First-principles data

Compound	Space group	Case	Method	Remark	Result
LiHSO₄ (lithium bisulfate)	P2₁/c	holes	HSE06+SOC	The holes are so heavy that they may hop rather than move in bands, which the calculation assumes	thermoelectric power at 300 K and a carrier density of 1e+18 cm⁻³ 805 μV/K; thermoelectric power at 300 K and a carrier density of 1e+19 cm⁻³ 607 μV/K; thermoelectric power at 300 K and a carrier density of 1e+20 cm⁻³ 408 μV/K; thermoelectric power at 300 K and a carrier density of 1e+21 cm⁻³ 211 μV/K
F6 Hf1 Sr1	P2₁/c	electrons	r2SCAN+SOC	-	thermoelectric power at 300 K and a carrier density of 1e+18 cm⁻³ -540 μV/K; thermoelectric power at 300 K and a carrier density of 1e+19 cm⁻³ -345 μV/K; thermoelectric power at 300 K and a carrier density of 1e+20 cm⁻³ -174 μV/K; thermoelectric power at 300 K and a carrier density of 1e+21 cm⁻³ -71 μV/K
NaNb3O8	Ibam	holes	r2SCAN+SOC	-	thermoelectric power at 300 K and a carrier density of 1e+18 cm⁻³ 701 μV/K; thermoelectric power at 300 K and a carrier density of 1e+19 cm⁻³ 503 μV/K; thermoelectric power at 300 K and a carrier density of 1e+20 cm⁻³ 304 μV/K; thermoelectric power at 300 K and a carrier density of 1e+21 cm⁻³ 106 μV/K
ordered Ga₀.₂₅Al₀.₇₅N	Pm	holes	r2SCAN+SOC	-	thermoelectric power at 300 K and a carrier density of 1e+18 cm⁻³ 642 μV/K; thermoelectric power at 300 K and a carrier density of 1e+19 cm⁻³ 445 μV/K; thermoelectric power at 300 K and a carrier density of 1e+20 cm⁻³ 253 μV/K; thermoelectric power at 300 K and a carrier density of 1e+21 cm⁻³ 105 μV/K
P1 Pt1 Sc1	Pnma	electrons	r2SCAN+SOC	The undoped crystal's own electrons and holes change the coefficient by 10 μV/K or more up to 10²⁰ per cm³ at 300 K, up to 10²⁰ at 600 K and up to 10²¹ at 900 K, and the second set's often at heavier doping and lower temperature too. Those values hang on the overlap, and on giving electrons and holes the same relaxation time. r2SCAN can close a real gap. HSE06 gives these bands no gap	thermoelectric power at 300 K and a carrier density of 1e+18 cm⁻³ -4 μV/K; thermoelectric power at 300 K and a carrier density of 1e+19 cm⁻³ -5 μV/K; thermoelectric power at 300 K and a carrier density of 1e+20 cm⁻³ -13 μV/K; thermoelectric power at 300 K and a carrier density of 1e+21 cm⁻³ -22 μV/K
Bi6TiO8(PO4)2	C2	holes	HSE06+SOC	-	thermoelectric power at 300 K and a carrier density of 1e+18 cm⁻³ 736 μV/K; thermoelectric power at 300 K and a carrier density of 1e+19 cm⁻³ 538 μV/K; thermoelectric power at 300 K and a carrier density of 1e+20 cm⁻³ 340 μV/K; thermoelectric power at 300 K and a carrier density of 1e+21 cm⁻³ 147 μV/K
Au1 In1 Te2	I-42m	electrons	HSE06+SOC	-	thermoelectric power at 300 K and a carrier density of 1e+18 cm⁻³ -337 μV/K; thermoelectric power at 300 K and a carrier density of 1e+19 cm⁻³ -156 μV/K; thermoelectric power at 300 K and a carrier density of 1e+20 cm⁻³ -81 μV/K; thermoelectric power at 300 K and a carrier density of 1e+21 cm⁻³ -27 μV/K
low-cristobalite aluminium orthophosphate	-	holes	HSE06+SOC	-	thermoelectric power at 300 K and a carrier density of 1e+18 cm⁻³ 629 μV/K; thermoelectric power at 300 K and a carrier density of 1e+19 cm⁻³ 432 μV/K; thermoelectric power at 300 K and a carrier density of 1e+20 cm⁻³ 246 μV/K; thermoelectric power at 300 K and a carrier density of 1e+21 cm⁻³ 130 μV/K
Ca1 P2 Sr1 Zn1	Cmc2₁	electrons	r2SCAN+SOC	The undoped crystal's own electrons and holes change the coefficient by 10 μV/K or more up to 10¹⁸ per cm³ at 600 K and up to 10¹⁹ at 900 K, and the second set's often at heavier doping and lower temperature too. Those values hang on the gap, and on giving electrons and holes the same relaxation time. r2SCAN usually makes a gap too narrow. HSE06 gives these bands a gap of 0.99 eV	thermoelectric power at 300 K and a carrier density of 1e+18 cm⁻³ -507 μV/K; thermoelectric power at 300 K and a carrier density of 1e+19 cm⁻³ -310 μV/K; thermoelectric power at 300 K and a carrier density of 1e+20 cm⁻³ -118 μV/K; thermoelectric power at 300 K and a carrier density of 1e+21 cm⁻³ -14 μV/K
As3 Ba2 Cd2	C2/m	holes	HSE06+SOC	-	thermoelectric power at 300 K and a carrier density of 1e+18 cm⁻³ 482 μV/K; thermoelectric power at 300 K and a carrier density of 1e+19 cm⁻³ 284 μV/K; thermoelectric power at 300 K and a carrier density of 1e+20 cm⁻³ 96 μV/K; thermoelectric power at 300 K and a carrier density of 1e+21 cm⁻³ -3 μV/K
AgMgGaSe3	Cm	holes	r2SCAN+SOC	The undoped crystal's own electrons and holes change the coefficient by 10 μV/K or more up to 10¹⁹ per cm³ at 900 K, and the second set's often at heavier doping and lower temperature too. Those values hang on the gap, and on giving electrons and holes the same relaxation time. r2SCAN usually makes a gap too narrow. HSE06 gives these bands a gap of 1.30 eV	thermoelectric power at 300 K and a carrier density of 1e+18 cm⁻³ 581 μV/K; thermoelectric power at 300 K and a carrier density of 1e+19 cm⁻³ 383 μV/K; thermoelectric power at 300 K and a carrier density of 1e+20 cm⁻³ 192 μV/K; thermoelectric power at 300 K and a carrier density of 1e+21 cm⁻³ 43 μV/K
ordered Ga₀.₅Al₀.₅P	P-4m2	electrons	r2SCAN+SOC	-	thermoelectric power at 300 K and a carrier density of 1e+18 cm⁻³ -512 μV/K; thermoelectric power at 300 K and a carrier density of 1e+19 cm⁻³ -318 μV/K; thermoelectric power at 300 K and a carrier density of 1e+20 cm⁻³ -146 μV/K; thermoelectric power at 300 K and a carrier density of 1e+21 cm⁻³ -44 μV/K
Ba1 Ge1 O5 Ti1	C2/c	electrons	HSE06+SOC	-	thermoelectric power at 300 K and a carrier density of 1e+18 cm⁻³ -562 μV/K; thermoelectric power at 300 K and a carrier density of 1e+19 cm⁻³ -367 μV/K; thermoelectric power at 300 K and a carrier density of 1e+20 cm⁻³ -196 μV/K; thermoelectric power at 300 K and a carrier density of 1e+21 cm⁻³ -81 μV/K
Zn(HSO₄)₂ (zinc bisulfate)	P2₁/c	holes	r2SCAN+SOC	-	thermoelectric power at 300 K and a carrier density of 1e+18 cm⁻³ 638 μV/K; thermoelectric power at 300 K and a carrier density of 1e+19 cm⁻³ 440 μV/K; thermoelectric power at 300 K and a carrier density of 1e+20 cm⁻³ 249 μV/K; thermoelectric power at 300 K and a carrier density of 1e+21 cm⁻³ 102 μV/K
Ag2 S3 Si1	Cmc2₁	electrons	r2SCAN+SOC	-	thermoelectric power at 300 K and a carrier density of 1e+18 cm⁻³ -319 μV/K; thermoelectric power at 300 K and a carrier density of 1e+19 cm⁻³ -141 μV/K; thermoelectric power at 300 K and a carrier density of 1e+20 cm⁻³ -39 μV/K
Ba2 F1 N1	R-3m	electrons	r2SCAN+SOC	The undoped crystal's own electrons and holes change the coefficient by 10 μV/K or more up to 10¹⁸ per cm³ at 900 K, and the second set's often at heavier doping and lower temperature too. Those values hang on the gap, and on giving electrons and holes the same relaxation time. r2SCAN usually makes a gap too narrow. HSE06 gives these bands a gap of 1.89 eV	thermoelectric power at 300 K and a carrier density of 1e+18 cm⁻³ -527 μV/K; thermoelectric power at 300 K and a carrier density of 1e+19 cm⁻³ -330 μV/K; thermoelectric power at 300 K and a carrier density of 1e+20 cm⁻³ -149 μV/K; thermoelectric power at 300 K and a carrier density of 1e+21 cm⁻³ -40 μV/K
Ba1 O6 Si2 Sn1	Cmcm	holes	r2SCAN+SOC	The holes are so heavy that they may hop rather than move in bands, which the calculation assumes	thermoelectric power at 300 K and a carrier density of 1e+18 cm⁻³ 761 μV/K; thermoelectric power at 300 K and a carrier density of 1e+19 cm⁻³ 563 μV/K; thermoelectric power at 300 K and a carrier density of 1e+20 cm⁻³ 365 μV/K; thermoelectric power at 300 K and a carrier density of 1e+21 cm⁻³ 169 μV/K
Na1 P15	P-1	holes	HSE06+SOC	-	thermoelectric power at 300 K and a carrier density of 1e+18 cm⁻³ 658 μV/K; thermoelectric power at 300 K and a carrier density of 1e+19 cm⁻³ 460 μV/K; thermoelectric power at 300 K and a carrier density of 1e+20 cm⁻³ 263 μV/K; thermoelectric power at 300 K and a carrier density of 1e+21 cm⁻³ 73 μV/K
Ag1 S3 Sr1 Y1	C2/m	electrons	HSE06+SOC	-	thermoelectric power at 300 K and a carrier density of 1e+18 cm⁻³ -400 μV/K; thermoelectric power at 300 K and a carrier density of 1e+19 cm⁻³ -210 μV/K; thermoelectric power at 300 K and a carrier density of 1e+20 cm⁻³ -68 μV/K
Ag1 In1 Mg2 S4	I-42m	electrons	HSE06+SOC	-	thermoelectric power at 300 K and a carrier density of 1e+18 cm⁻³ -312 μV/K; thermoelectric power at 300 K and a carrier density of 1e+19 cm⁻³ -135 μV/K; thermoelectric power at 300 K and a carrier density of 1e+20 cm⁻³ -36 μV/K
Ba1 Ga1 Ge1 H1	P3m1	electrons	r2SCAN+SOC	The undoped crystal's own electrons and holes change the coefficient by 10 μV/K or more up to 10¹⁸ per cm³ at 900 K, and the second set's often at heavier doping and lower temperature too. Those values hang on the gap, and on giving electrons and holes the same relaxation time. r2SCAN usually makes a gap too narrow. HSE06 gives these bands a gap of 0.81 eV	thermoelectric power at 300 K and a carrier density of 1e+18 cm⁻³ -175 μV/K; thermoelectric power at 300 K and a carrier density of 1e+19 cm⁻³ -92 μV/K; thermoelectric power at 300 K and a carrier density of 1e+20 cm⁻³ -98 μV/K
Ba(OH)2	P21/c	holes	r2SCAN+SOC	The holes are so heavy that they may hop rather than move in bands, which the calculation assumes	thermoelectric power at 300 K and a carrier density of 1e+18 cm⁻³ 666 μV/K; thermoelectric power at 300 K and a carrier density of 1e+19 cm⁻³ 468 μV/K; thermoelectric power at 300 K and a carrier density of 1e+20 cm⁻³ 273 μV/K; thermoelectric power at 300 K and a carrier density of 1e+21 cm⁻³ 99 μV/K
BaTaO₂N (BTON)	P4/mmm	holes	r2SCAN+SOC	The undoped crystal's own electrons and holes change the coefficient by 10 μV/K or more up to 10¹⁹ per cm³ at 900 K, and the second set's often at heavier doping and lower temperature too. Those values hang on the gap, and on giving electrons and holes the same relaxation time. r2SCAN usually makes a gap too narrow. HSE06 gives these bands a gap of 1.43 eV	thermoelectric power at 300 K and a carrier density of 1e+18 cm⁻³ 420 μV/K; thermoelectric power at 300 K and a carrier density of 1e+19 cm⁻³ 232 μV/K; thermoelectric power at 300 K and a carrier density of 1e+20 cm⁻³ 105 μV/K; thermoelectric power at 300 K and a carrier density of 1e+21 cm⁻³ 71 μV/K
ThRu4P12	Im-3	electrons	r2SCAN+SOC	The undoped crystal's own electrons and holes change the coefficient by 10 μV/K or more up to 10¹⁹ per cm³ at 300 K, up to 10²⁰ at 600 K and up to 10²⁰ at 900 K, and the second set's often at heavier doping and lower temperature too. Those values, of which some even have their sign reversed, hang on the gap, and on giving electrons and holes the same relaxation time. r2SCAN usually makes a gap too narrow. HSE06 gives these bands a gap of 0.37 eV	thermoelectric power at 300 K and a carrier density of 1e+18 cm⁻³ -142 μV/K; thermoelectric power at 300 K and a carrier density of 1e+19 cm⁻³ -491 μV/K; thermoelectric power at 300 K and a carrier density of 1e+20 cm⁻³ -316 μV/K; thermoelectric power at 300 K and a carrier density of 1e+21 cm⁻³ -135 μV/K